{"compound": "Lu2TaNbO8", "space_group": "P2", "system": "neutral interstitial Cu (Cu_{i}), 24-atom cell", "method": "DFT-PBE", "net spin moment of the cell [μB]": 1.001, "largest spin moment on one atom [μB]": 0.614}
{"compound": "KMn2As2", "space_group": "I4/mmm", "system": "substitutional Al on the Mn site (Al_{Mn}), 1 in 10", "method": "DFT-PBE", "net spin moment of the cell [μB]": 3.481, "largest spin moment on one atom [μB]": 3.126}
{"compound": "SnGeSi14", "space_group": "P-4m2", "system": "neutral Si vacancy (site 1 of 4), 32-atom cell", "method": "LAK", "remark": "doubtful: the moment doesn't fit the electron count, so bands are partly filled on this k-mesh", "net spin moment of the cell [μB]": 0.777, "largest spin moment on one atom [μB]": 0.232}
{"compound": "Sn3Si3Ge10", "space_group": "Imm2", "system": "substitutional Mn on the Sn site (Mn_{Sn}) (next to 2 Ge and 2 Si), 1 in 6", "method": "AM05+U", "remark": "doubtful: the moment doesn't fit the electron count, so bands are partly filled on this k-mesh", "net spin moment of the cell [μB]": 3.669, "largest spin moment on one atom [μB]": 4.274}
{"compound": "lithium hexafluoroarsenate(V) (LiAsF6)", "space_group": "R-3", "system": "substitutional Si on the As site (Si_{As}), 1 in 4", "method": "DFT-r2SCAN", "net spin moment of the cell [μB]": 1, "largest spin moment on one atom [μB]": 0.153}
{"compound": "BiScSTe2", "system": "substitutional Zn on the Sc site (Zn_{Sc}) in a sheet, 25% Zn", "method": "DFT-r2SCAN", "remark": "doubtful: the moment doesn't fit the electron count, so bands are partly filled on this k-mesh", "net spin moment of the cell [μB]": 0.556, "largest spin moment on one atom [μB]": 0.080}
{"compound": "antifluorite dimagnesium germanide", "system": "substitutional In on the Ge site (In_{Ge}), 1 in 8", "method": "DFT-r2SCAN", "remark": "doubtful", "net spin moment of the cell [μB]": 0.407, "largest spin moment on one atom [μB]": 0.072}
{"compound": "Al3V3C4O4", "space_group": "Pm", "system": "neutral missing O atom (Va_{O}) (next to 3 V), 28-atom cell", "method": "DFT-HSE06", "net spin moment of the cell [μB]": 5.992, "largest spin moment on one atom [μB]": 1.360}
{"compound": "tetragonal zinc(II) fluoride", "system": "substitutional Ag on the Zn site (Ag_{Zn}), under +1.6% of biaxial strain in the (001) plane, 25% Ag", "method": "PW91", "net spin moment of the cell [μB]": 1, "largest spin moment on one atom [μB]": 0.548}
{"compound": "potassium orthotungstate (K2WO4)", "space_group": "P-1", "system": "substitutional Nb on the W site (Nb_{W}), 1 in 4", "method": "DFT-PBEsol", "net spin moment of the cell [μB]": 1, "largest spin moment on one atom [μB]": 0.223}
{"compound": "sulphohalite (Na6S2O8FCl)", "system": "substitutional Pb on the Na site (Pb_{Na}), 1 in 12", "method": "DFT-PBE", "remark": "doubtful", "net spin moment of the cell [μB]": 1, "largest spin moment on one atom [μB]": 0.907}
{"compound": "MoSSe", "space_group": "P-6m2", "system": "substitutional P on the Se site (P_{Se}), 1 in 8", "method": "DFT-r2SCAN", "remark": "doubtful", "net spin moment of the cell [μB]": 0.124, "largest spin moment on one atom [μB]": 0.020}